First-principles data

Li4NiN2 [Cm, No. 8] by r²SCAN -> cell volume per atom 11.4 A^3/atom
RhPdPtSi [C2/m], no spin by r²SCAN -> density ρ 12.69 g cm⁻³, cohesive energy per atom 5.50 eV per atom, D(E_F) 0.566 per eV per atom